DFT results

Within r2SCAN, the (210) surface of ullmannite-type BiIrSe (terminated by half a plane of Ir, with Bi₂Se₂ beneath, from the bulk band edges) is found to have a conduction band minimum below the vacuum level of 4.03 eV.

Within r²SCAN+rVV10, LiZnBr₃ (P2₁/m) is found to have an E_exf of 14.0 meV/Å², an exfoliation energy E_exf of 40 meV per atom, an exfoliation energy E_exf referenced to a more stable stacking sequence of 17.3 meV/Å² and an ionization potential (IP) of the isolated layer of 7.28 eV.

Within r²SCAN+rVV10 with HSE06 band edges, an interstitial H atom (Hᵢ) in Cu₂MgSiTe₄ (I4̄2m) (under the most favorable growth conditions for the defect) is found to have an E_form (E_F at midgap) of 1.47 eV.

Within CCSD(T) embedded in RPA+, Be interstitial migration in monoclinic hafnium oxide (2+ charge state) (remark: this method missed its lab check) is found to have a barrier height for migration in the [0 0 1] direction of 0.65 eV.

Within r²SCAN+U, the (100) surface of CrMoO₄F (P4/nmm) (O-terminated, with CrMoO₂F beneath) is found to have a calculated band gap energy at the crystal face of 2.03 eV.

The (101) surface of LaB₂C₂ (P4/mbm) (terminated by half a plane of La, with BC beneath) was studied in r2SCAN, where its electron work function equals 2.58 eV.

Within r²SCAN+rVV10, TlPtSe (C2/m) is found to have a calculated band gap of 0.00 eV.

S on P's site next to Zn on In's site in zinc-blende InP (F-43m) was studied in HSE06, where its binding energy E_b (Fermi level at the valence band maximum, > 0 is attractive) equals 0.45 eV, its binding energy E_b (Fermi level in the middle of the gap, > 0 is attractive) equals 0.45 eV, its binding energy E_b (Fermi level at the conduction band minimum, > 0 is attractive) equals 0.45 eV and its binding energy E_b (neutral pair from neutral constituents, > 0 is attractive) equals 1.80 eV.